BEEF-vdW on rev-vdW-DF2 geometries gives an ordered monolayer of the sulfonic acid C12H26O3S (R-SO3H → RSO3* + ½ H2, R = dodecyl) on pristine Ag(111) (1-molecule cell, 3.47 molecules/nm²) (remark: not checked against measurements) a ΔE_rxn per molecule (vs uncoated surface + gas, negative if favourable) of -1.34 eV and a work function Φ of the uncoated substrate of 4.68 eV.

DFT (r2SCAN) predicts that LiF (lithium fluoride) [Fm-3m] (pure shear stress on the (111) plane in the [11-2] direction) (remark: past the first instability in r2SCAN) has a Cauchy shear stress τ under 21% shear deformation of 9.97 GPa, a Cauchy shear stress τ under 24.5% shear deformation of 10.9 GPa, a Cauchy shear stress τ under 28% shear deformation of 11.5 GPa, a Cauchy shear stress τ under 31.5% shear deformation of 12.1 GPa, a Cauchy shear stress τ under 35% shear deformation of 12.3 GPa and a Cauchy shear stress τ under 38.5% shear deformation of 12.6 GPa.

r²SCAN molecular dynamics predicts that one impact of a neutral 25 eV Kr atom on Si(100)-(2×1), with one Br on each dimer atom (incident along the normal, on a line that passes 0.93 Å from Br 2.1 Å above the top and 0.70 Å from Si at the top, slab at 0 K) (remark: one trajectory, not a mean) has a kinetic energy of the retained atoms at the end of the 680 fs run of 6.11 eV, a final potential energy gain after 680 fs of 8.30 eV and a heat carried away to the surrounding material via damping during the entire 680 fs simulation of 8.95 eV.

transition-state theory on r²SCAN+rVV10 gives the reaction Si-O + NH3 → Si-NH2 + H-O of one molecule with one Si-O bond in low-density amorphous form of SiO2 (single reaction site picked for a low TS: breaking bond 1.63 Å, first shell of attacked Si 4 O, first shell of leaving O 2 Si, angle at leaving atom 125°) (remark: not checked against measurements; the glass is a bond-switching model; may be several orders of magnitude too high; no tunnelling or back reaction) a log10 of the first-order rate constant in s⁻¹ at 25 °C for a molecule adjacent to the bond of -10.4 and a lg r at 25 °C (reaction frequency r per bond in s⁻¹, gas uptake equilibrated at 1 bar) of -10.4.

r²SCAN+rVV10 gives a single Co adatom on Ta(110) with Bi in a quarter of its top layer (remark: the adatom is metastable, as it's lower once it enters or rearranges the surface; probably depends on the cell's size; functionals disagree on its spin; the added element's arrangement is assumed) a distance to the closest Ta atom at the energetically most favorable site of 2.39 angstrom, a h_ad at the global-minimum site (zero at the clean surface's outermost atom) of 0.58 angstrom, an atoms-in-molecules (AIM) charge at the lowest-energy site of -0.60 e and an unsigned Hirshfeld spin moment of the adatom in its ground-state adsorption site of 1.38 μB.

HISS gives a complex of a Mg atom occupying a Hf lattice site and a missing O atom in HfZrO4 (HZO) [Pc] (at an O site coordinated by 2 Hf and 1 Zr (mean distance 2.11 Å), magnetic moment 1 μB in charge state -1 and 0 μB in charge state -2, metastable configuration in charge state -2) (remark: such values missed their lab check) a Franck–Condon energy E_FC in final charge state -1, from the ground-state geometry of initial charge state -2 of 1.05 eV, a Huang-Rhys parameter for charge state -1, from the relaxed geometry of charge state -2 of 28, an effective phonon frequency ħΩ for charge state -1 in the -1/-2 configuration coordinate diagram of 32 meV, a Franck–Condon energy E_FC in final charge state -2, from the ground-state geometry of initial charge state -1 of 0.92 eV, a Huang-Rhys parameter for charge state -2, from the relaxed geometry of charge state -1 of 25 and an effective phonon frequency ħΩ for charge state -2 in the -1/-2 configuration coordinate diagram of 30 meV.

DFT (r2SCAN) predicts that an In atom (with a share of the trapped electrons; neighbours O at 2.02, 2.06 and 2.16 Å; nearest metal Zn at 2.70 Å; 1.62 Å from the defect) at an O vacancy (charge 0; the missing O was bonded to 1 In, 1 Ga and 1 Zn; nearest metals Ga at 1.6 Å, In at 1.6 Å, Zn at 2.0 Å, In at 3.3 Å and Zn at 3.4 Å) in amorphous phase of In-Ga-Zn-O with 2:1:2 cation stoichiometry (remark: not checked against measurements; a learned potential made the glass; with the core hole its sign may differ) has an In 1s binding energy shift without final-state effects, relative to the In average in the defect-free film of 0.43 eV and an In 1s BE shift (initial state only, same atom, defective minus pristine) of 0.65 eV.

DFT (r2SCAN) gives a Zn atom (bonded to 3 O; to 4 O without the defect; 3.34 Å from the defect) at an O vacancy holding one H (charge +1; as H on metal; the missing O was bonded to 1 Ga and 3 Zn; nearest metals Zn at 1.7 Å, Zn at 2.3 Å, Zn at 2.5 Å, Zn at 2.6 Å and Ga at 3.3 Å) in amorphous Ga-Zn oxide (Ga:Zn = 1:2) (remark: such values missed their lab check; a learned potential made the glass; includes a lasting rearrangement of the glass) a nuclear quadrupole coupling constant C_Q of ⁶⁷Zn of 56.7 MHz and an asymmetry η_Q of the quadrupole coupling tensor of 0.01.

DFT (r2SCAN) gives a Ni interstitial in Dy2O3 (dysprosia) [Ia-3] a shortest Ni–O bond length, q = +4 of 1.95 angstrom, a shortest Ni–O bond length, q = +3 of 1.95 angstrom, a shortest Ni–O bond length, q = +2 of 2.16 angstrom and a shortest Ni–O bond length, q = 0 of 1.81 angstrom.

optB88-vdW//rev-vdW-DF2 predicts that the splitting of surface-bound RhF6 into surface-bound RhF5 and F on the Al/Rh-terminated (110) face of RhAl already carrying 15.8 adsorbed rhodium atoms per square nanometer (surface cell area 1.01 nm²) (remark: the same calculation in rev-vdW-DF2 missed its lab check on clean surfaces' barriers; the surface itself rearranges; the program warned about an electronic state) has an activation barrier relative to the adsorbed reactant of 0.29 eV.

PBEsol on HSE06 geometries predicts that a complex of an Al atom occupying a La lattice site and a F atom occupying an O lattice site in A-type lanthana (charge 0, spin 1/2, on the O site with 6 La at a mean 2.73 Å, about C1 symmetry, nucleus: La with 7 O at 2.33 to 2.74 Å, 3.86 Å from the atom with the most spin) (remark: the cell is far too small for this state; the isotropic part lacks core polarization) has an isotropic HFCC for lanthanum-139 of 23.2 MHz and an axial component T of the ¹³⁹La A-tensor (A∥ = a_iso + 2T) of -0.32 MHz.

DFT (r2SCAN) gives Ca on Ga's site next to P on N's site in wurtzite GaN [P63mc] (net spin 0 μB at charge +1 and 1 μB at charge 0, in a metastable form at charge 0) (remark: from an extrapolated curve; such values missed their lab check) a Franck–Condon energy E_FC in final charge state +1, from the ground-state geometry of initial charge state 0 of 1.74 eV and a Franck–Condon energy E_FC in final charge state 0, from the ground-state geometry of initial charge state +1 of 2.29 eV.

hybrid DFT (HSE06) gives a N interstitial in zinc-blende gallium(III) arsenide (minimum-energy configuration at every charge state) (remark: the spin is unsure) a lowest principal value of the defect elastic dipole, q = +1, Fermi energy at the valence-band maximum (expansion positive) of -4.8 eV, an elastic dipole tensor, middle principal component, q = +1, E_F at VBM, positive if the defect expands the lattice of 7.6 eV and a highest elastic dipole principal value for the defect with charge +1, Fermi level at the top of the valence band (expansion positive) of 13.8 eV.

HSE06 on r²SCAN+rVV10 geometries predicts that N,H-codoped polar orthorhombic ZrO2 (Pca2_1) with N on 3.12% and H on 3.12% of the anion sites (stress: 0, cell: Zr32O60N2H2, polarization switching: homogeneous, path: via tetragonal) has a calculated band-gap energy (at the transition state) of 4.99 eV.

r²SCAN+rVV10 gives the reaction Al-O + NH3 → Al-NH2 + H-O of one molecule with one Al-O bond in Al3O3N with an amorphous structure (at one 1.98 Å bond picked for a low transition state, with the attacked Al bonded to 4 O and 1 N, and the leaving O to 3 Al at angles of 89° and 138° to the bond, with the molecule beside it, before it reacts) (remark: a learned potential made the glass; other bonds change too) a partial charge of the attacked aluminum from Bader analysis of 2.48 e, a partial charge (Bader) on the leaving O of -1.67 e, a Bader charge q of the N from the incoming molecule of -1.50 e and an atoms-in-molecules (AIM) net charge of the transferred hydrogen of 0.43 e.

r²SCAN with half a core hole predicts that an O atom (of a hydroxyl; neighbours In at 2.20 Å (which has 4 O), In at 2.25 Å (5 O), In at 2.34 Å (6 O); H at 0.972 Å; 0.97 Å from the defect) at interstitial H (charge +1; as a hydroxyl; nearest metals In at 2.5 Å, In at 2.6 Å, In at 2.7 Å, Zn at 2.9 Å and Ga at 3.2 Å) in low-density non-crystalline InGaZnO4 (mass density 4.75 g/cm³) (remark: such values missed their lab check; a learned potential made the glass) has a shift in the O K-edge absorption threshold with respect to the same atom without the defect of 2.40 eV and an O K-edge absorption centroid shift relative to the same atom without the defect of 1.35 eV.

r²SCAN+rVV10 predicts that the band of the umbrella of CH3 bonded to Si (2 modes per cell) at the reacting site after the step SiMe3(NMe2) → SiMe3* + NMe2* on uncovered MgO(100) (cell area 1.4 nm²) (remark: not checked against measurements; the product may have lower forms) has an integrated IR absorption intensity per cell, polarised along the surface normal of 15 km/mol.

DFT (r2SCAN) predicts that Ni segregated to the coincidence interface between Cu(111) and N-terminated wurtzite AlN(000-1) (solute occupying the most open Cu site, one per 0.72 nm², surface cells matched 13:9, rotated by 13.9°, AlN strained -2.2% and -2.2%) (remark: not checked against measurements; an idealized interface, with no sites tried inside the AlN; the cell's two interfaces act on each other across the thin layer) has a segregation energy relative to a substitutional site in bulk Cu (negative = favorable segregation) of 0.30 eV.

harmonic transition-state theory on rev-vdW-DF2 predicts that the reaction Ni(CH2CHCH2)(Cp)* → Ni(CH2CHCH2)* + (Cp)* on Ni/Si-terminated NiSi(111) precovered with 1.7 CH2CHCH2 per nm² (surface cell area 1.16 nm²) (remark: this method missed its lab check on clean surfaces' barriers; no saddle, and the path may rise further; may be too fast, as any rise to the separated fragments isn't counted) has a 200 °C forward rate constant, log10(k/s⁻¹) of 8.6, a 300 °C forward rate constant, log10(k/s⁻¹) of 9.2, a 400 °C forward rate constant, log10(k/s⁻¹) of 9.5 and a log10 of the reactive uptake coefficient at 300 °C, excluding site blocking by the layer of 0.0.

DFT (r2SCAN) gives an O atom (bonded to 2 In and 2 Zn; 2.47 Å from the defect) at an O vacancy holding two H (charge 0; as two H on metals; the missing O was bonded to 2 In and 2 Zn; nearest metals Zn at 1.9 Å, In at 2.2 Å, In at 2.5 Å, Zn at 2.7 Å and Zn at 3.6 Å) in a-InZnO (In:Zn = 1:5) (remark: such values missed their lab check; a learned potential made the glass) a NQCC C_Q for ¹⁷O of 2.62 MHz and an asymmetry η_Q of the quadrupole coupling tensor of 0.83.

r²SCAN+rVV10 predicts that the reaction Si-O + NH3 → Si-NH2 + H-O of one molecule with one Si-O bond in TiSi2O6 with an amorphous structure (TS, representative 1.6 Å bond, attacked Si with 4 O neighbours, leaving O with 1 Si + 2 Ti neighbours at 100° and 151° to the bond) (remark: a learned potential made the glass; other bonds change too; the attacked bond doesn't fully break) has an imag. freq. (rest of host fixed) of 1241 1/cm, a leaving-group distance d(Si–O_lg) at the attacked Si of 1.84 angstrom, a Si–N distance (attacked atom to the molecule's N) of 1.86 angstrom, a distance between the N of the molecule and the transferred H of 1.25 angstrom and a distance d(O–H) between the leaving and transferred atoms of 1.25 angstrom.

PBEsol with a finer k-mesh on r²SCAN+rVV10 geometries gives a shorted capacitor of polar (Pca21) Hf0.5Zr0.5O2 (111) between Ru(0001) electrodes (6 cation planes thick, ordered alloy, hcp Ru strained to fit the film, single domain, polarization counted from cubic fluorite, with Ga in place of all the outermost cations and 1/2 O removed for each outermost cation at its top interface, polarized away from the top interface) (remark: the same calculation in HSE06 missed its lab check) an n-type Schottky barrier with polarisation pointing away from the interface of 1.91 eV, an electron Schottky barrier height with polarization pointing toward the interface of 1.74 eV, a hole Schottky barrier height with polarization pointing away from the interface of 2.03 eV and a p-type Schottky barrier with polarisation pointing towards the interface of 2.21 eV.

HSE06 on r²SCAN geometries gives Zn2SnO4 (P4122) with Al replacing 12.5% of the Zn atoms, i.e. 3.1×10²¹ Al atoms per cm³ (periodically repeated neutral dopants, site with 6 O neighbors, r2SCAN lattice constants of the pristine host, no SOC) (remark: not checked against measurements) a number of free electrons per dopant atom of 1 and a calculated forbidden energy gap of the dopant-free host of 3.228 eV.

DFT (r2SCAN) predicts that a Ga atom (bonded to 5 O; 3.62 Å from the defect) at interstitial H (charge -1; as H on metal; nearest metals Ga at 1.7 Å, Ga at 1.8 Å, Ga at 2.6 Å, Ga at 2.9 Å and Ga at 3.2 Å) in glassy Ga2O3 (remark: not checked against measurements; a learned potential made the glass; usually not the lowest form at this charge; without the cell's charged background, about 0.2 eV higher per unit of positive charge; with the core hole its sign may differ) has a Ga 1s binding energy shift without final-state effects, relative to the Ga average in the defect-free film of -0.61 eV and a Ga 1s BE shift (initial state only, same atom, defective minus pristine) of -0.13 eV.

DLPNO-CCSD(T)/CBS//B3LYP-D4 plus ωB97M-V/SMD solvation gives the aqueous oxidation of the Si-C bond of Si(OH)F2-CH3 (a cluster model of a low-k organosilicate) by H2O2 (3 further explicit waters, etchant at 1 mol/L, multistep oxidation) (remark: this method missed its lab check; the change with temperature is unreliable) a lg(k/s⁻¹) per bond from Eyring theory at 80 °C and c(etchant) = 1 mol/L of -9.8.

r²SCAN+rVV10 gives the reaction Si-Si + HCl → Si-Cl + H-Si of one molecule with one Si-Si bond in a-SiOₓ (x = 1.75, Si40O70 model) (at a 2.34 Å bond chosen as representative, where the Si under attack is bound to 3 O and 1 Si and the departing Si to 3 O and 1 Si, the latter's back bonds at 102°, 115° and 120° to the bond) (remark: the glass is a bond-switching model) a zero-point energy correction to the pre-reaction complex energy (relative to the free gas and the empty glass) of 0.05 eV and a ZPE(products) − ZPE(free reactant molecule) − ZPE(empty glass) of 0.12 eV.

r²SCAN molecular dynamics gives the Si knock-on in Si2N2O (disilicon dinitride oxide) (sinoite, axes c < b < a, struck atom with 3 N and 1 O bonds, 200-atom supercell at 0 K, kick tilted about 3° from [001], 12° from aiming at a bonded neighbour, straight-line impact parameter 0.2 Å relative to the Si atom 4.8 Å ahead, single MD run after a 22.6 eV kick) an excess potential energy over the defect-free crystal at t = 37 fs of 15.43 eV, an excess potential energy over the defect-free crystal at t = 56.86 fs of 15.84 eV, an excess potential energy over the defect-free crystal at t = 84.09 fs of 15.67 eV, an excess potential energy over the defect-free crystal at t = 122.68 fs of 13.79 eV and an excess potential energy over the defect-free crystal at t = 185.84 fs of 13.27 eV.

rev-vdW-DF2 predicts that SiHCl2 adsorbed on Si-terminated tetragonal MoSi2(112) precovered with 2.4 (CH3)3CN per nm² (surface cell area 1.65 nm²) (remark: the layer rearranges into a higher form than its reference, and a lower one may exist) has a Bader charge on the adsorbate (net) of -0.34 e, a ΔΦ_ads of 0.42 eV and a highest unscaled harmonic adsorbate frequency ω_max of 2169 1/cm.

DD-r²SCAN gives the Be–vacancy pair in C (carbon) [Fd-3m] (total magnetic moment 2 μB for q = -2 and 1 μB for q = -3) (remark: an unsure charge correction; such values missed their lab check) a Franck–Condon energy E_FC in final charge state -2, from the ground-state geometry of initial charge state -3 of 0.17 eV, a Huang-Rhys parameter for charge state -2, from the relaxed geometry of charge state -3 of 2.6, an effective phonon frequency ħΩ for charge state -2 in the -2/-3 configuration coordinate diagram of 63 meV, a Franck–Condon energy E_FC in final charge state -3, from the ground-state geometry of initial charge state -2 of 0.17 eV, a Huang-Rhys parameter for charge state -3, from the relaxed geometry of charge state -2 of 2.8 and an effective phonon frequency ħΩ for charge state -3 in the -2/-3 configuration coordinate diagram of 60 meV.

a mean-field microkinetic model on r²SCAN+rVV10//rev-vdW-DF2 (worse than guessing on published processes) predicts that W thermal ALD process WCl6/CH3CH2I/H2 on W(110) (doses: 10 Pa for 2 s then 100 Pa for 10 s then 100 Pa for 10 s, with 5 s purges) (remark: this model missed its lab check; no growth of W, with solid WC favoured; that may be false, as this functional puts deposition too far uphill) has a net growth per cycle (GPC) of W at 300 °C of 0.00 atoms/nm² and a net growth per cycle (GPC) of W at 400 °C of 0.091 atoms/nm².

rev-vdW-DF2 gives the band of the rock of CH3 bonded to O (2 modes per cell) at the reacting site after the step MeOH → OMe* + H* (MeOH dissociates at a bond to H) on Ru(0001) with hcp-site O at one-quarter-monolayer coverage in a (2×2) arrangement (cell area 1.0 nm²) (remark: not checked against measurements; the product may have lower forms) an integrated IR absorption intensity per cell, polarised along the surface normal of 0.1 km/mol.

r²SCAN+rVV10 gives polar orthorhombic (Pca21) HfO2 with In on 6.25% of the cation sites and compensating vacancies on 1.56% of the O sites (clamped to the polar phase's (001) plane at +2% biaxial strain, in its own lowest orientation, one quasi-random Hf30In2O63 cell) a mean q_B(In) of 2.00 e, a mean q_B(Hf) of 2.73 e and a mean q_B(O) of -1.36 e.